Calculated properties

r²SCAN run on amorphous InGaZnO4 of low density (5.53 g/cm³), Zn atom (bonded to 4 O; 2.66 Å from the defect) at an O vacancy holding two H (charge +2; as one H on metal and a hydroxyl; the missing O was bonded to 4 In; nearest metals In at 2.3 Å, In at 2.3 Å, In at 2.3 Å, In at 2.6 Å and Ga at 3.6 Å) (remark: such values missed their lab check; a learned potential made the glass; the sign means little, as η is near 1) finished: C_Q(⁶⁷Zn) = -10.1 MHz, EFG asymmetry parameter η = 0.90